Crystal  Symmetry  System  Method  Result
Sc3TeS2  P-3m1, no. 164  -2.25% equibiaxial strain in (0001), other strain components zero  rev-vdW-DF2  near-Fermi-level density of states (DOS, window half-width ≈ 0.4 eV) 0.574 states/eV per atom; strain energy 10.51 meV per atom; mean in-plane stress σ∥ (positive = tensile) -3.444 GPa
Mo2Ti4ZrHfC6  Pm, no. 6  -  PBEsol  near-Fermi-level density of states (DOS, window half-width ≈ 0.4 eV) 0.660 states/eV per atom; spin polarisation near the Fermi level 0.84 %; largest local magnetic moment (spin contribution) 0.213 Bohr magnetons